DFT results

r²SCAN gives Ga on the B site in Rh3YB2 in P6/mmm (1 in every 12 substituted) a lattice parameter a of 5.392 Å, a cell length c of 3.187 Å, an average distance from the impurity site to the 6 nearest atoms of 2.475 Å and a volumetric strain based on volume per atom of 2.217 %.